Compound & Symmetry & System & Theory & Result \\
\hline
ScNbO$_{4}$ & Cmmm & strained +4.5% in shear between [001] and [100] & DFT (PBE) & reciprocal of the direction-averaged inverse hole effective mass 2.212 m_0; strain energy 9.169 meV per atom; shearing stress (τ) 5.386 GPa \\
ScCl$_{3}$ & R-3 & (0001) biaxial strain, ε = +3% & DFT (LDA) & reciprocal of the direction-averaged inverse hole effective mass 0.988 m_0; strain energy 5.550 meV per atom; average in-plane stress (tensile positive) 1.678 GPa \\
PbMgS$_{2}$ & R3m & - & optB88-vdW & reciprocal of the direction-averaged inverse hole effective mass 0.735 m_0 \\
raspite (PbWO$_{4}$) & - & - & DFT (PBE) & reciprocal of the direction-averaged inverse hole effective mass 0.772 m_0 \\